Simulation summary

We ran r2SCAN+rVV10 on a surface Co atom (bonded to 9 Co, and to Hf of the adsorbate; 0.2 Å below the adsorbate-free surface's top heavy atom) beside intact adsorbed HfBr4 on clean Co(0001) (adsorbed at an areal density of 1.19/nm²) and found that its shortest Co–Co bond is 2.29 Å, its max. Co-Co bond distance is 2.50 Å and its substrate–adsorbate bond distance d(Co–Hf) is 2.29 Å.